DFT results

Calculations on a neutral cadmium vacancy (site 5 of 7) in rhombohedral Cd7STe6 (space group R3m, no. 160) (42-atom supercell, elemental reference states) with DFT (PBEsol) yield a formation enthalpy of 2.7 eV.

With r2SCAN+rVV10, we obtain for neutral antisite silicon on the iron sublattice (next to 2 Mn and 6 Si) in trigonal MnFeSi (space group P3m1, no. 156) (36-atom supercell, elemental reference states) (remark: not the ground state; doubtful) a formation enthalpy of 1.5 eV.